DFT results

Q: What does r2SCAN, harmonic give for orthorhombic TaNiGa (Cmcm, no. 63)?
A: The RMS displacement of Ni along one axis at 298 K (r2SCAN) is 0.07 Å.

Task: estimate the r2SCAN, harmonic result for VNiGa (F-43m) (element: Ni).
Answer: RMS displacement of Ni along one axis at 298 K (r2SCAN) 0.064 Å

Task: estimate the r2SCAN, harmonic result for monoclinic Pr2MgNiO6 (P21/m, no. 11).
Answer: RMS displacement of Ni along one axis at 298 K (r2SCAN) 0.054 Å

Q: What does r2SCAN, harmonic give for Ni2Ga3 (P-3m1) (element: Ni)?
A: The RMS displacement of Ni along one axis at 298 K (r2SCAN) is 0.072 Å.

Task: estimate the r2SCAN, harmonic result for L12 Ni3Ge (Pm-3m) (element: Ni).
Answer: RMS displacement of Ni along one axis at 298 K (r2SCAN) 0.07 Å